DFT results

According to r²SCAN, tetragonal Sc2Fe5CoB2 (P4/mbm) has a Sc 3d orbital occupancy per atom of 2.0, an occupied Sc 3d band centre relative to E_F of -2.50 eV, a Fe 3d orbital occupancy per atom of 6.8, an occupied Fe 3d band centre relative to E_F of -2.79 eV, a Co 3d orbital occupancy per atom of 7.7 and an occupied Co 3d band centre relative to E_F of -2.94 eV.
According to r²SCAN+rVV10, monoclinic RbRhNpSe3 (P2_1/m) has a Rh 4d PDOS at E_F (states/eV/Rh atom) of 0.60, a Np 6d PDOS at E_F (states/eV/Np atom) of 0.096, a Np 5f PDOS at E_F (states/eV/Np atom) of 0.64 and a Se 4p PDOS at E_F (states/eV/Se atom) of 0.18.
According to r²SCAN, Sc2CrC2 (C2/m) has a shortest Cr–C bond length of 1.85 Å and a shortest Sc–C bond length of 2.22 Å.
According to r²SCAN+rVV10, minyulite (KAl2(PO4)2(OH)·4H2O) has a Pugh's ductility index (B/G) of 1.53, a longitudinal sound velocity of 6.76 km s⁻¹, a transverse speed of sound of 4.00 km s⁻¹, an average acoustic velocity of 4.43 km s⁻¹, a T_Debye of 631 K and a minimal lattice thermal conductivity (k_min) of 1.9 W/(m·K).
According to r²SCAN, tetragonal CeNpN2Te (I4mm) has a volume of 20 Å^3/atom.
According to r²SCAN, tetragonal ScRu2Ga (P4/mmm) has a small-sphere absorption in water over the 400–700 nm range of 15 μm²/μm³ and a small-sphere absorption in water over the 700–1350 nm range of 7.4 μm²/μm³.
According to r²SCAN, tetragonal NaPuMoO4(SO4) (I-4) has a spontaneous magnetization of 0.38 T.
According to r²SCAN, orthorhombic VW3Cr2B4 (Amm2) has a heat of formation of -0.5 eV/atom.
According to r²SCAN, orthorhombic NbPt5 (Cmmm) has a shortest Nb–Pt bond length of 2.73 Å and a first-neighbor distance r(Pt–Pt) of 2.75 Å.
According to r²SCAN, cubic Mg3Cu2Al (Fd-3m) has a small-sphere absorption in water over the 400–700 nm range of 9.7 μm²/μm³ and a small-sphere absorption in water over the 700–1350 nm range of 2.2 μm²/μm³.
At the r²SCAN level, monoclinic Ag2Au3Ga2 (C2/m) shows an intensity reflection coefficient at 450 nm of 69 %, an intensity reflection coefficient at 550 nm of 73 %, an intensity reflection coefficient at 633 nm of 76 % and an intensity reflection coefficient at 650 nm of 76 %.
At the r²SCAN+rVV10 level, monoclinic CeAg2SnBr8 (P2/m) shows a volume of 31 Å^3/atom.